1. hydroxylated α-Al2O3(1-102), with 4.1 terminal OH and 4.1 bridging OH per nm², after adsorbing 4.9 HCl per nm², removal of one surface atom as H2O(g), A = 1.22 nm² per surface cell: rev-vdW-DF2//r2SCAN+rVV10 (remark: not checked against measurements; an upper bound; the starting surface has a lower form) lowest-energy removal cost among the sites examined, any ligands taken off the surface 1.06 eV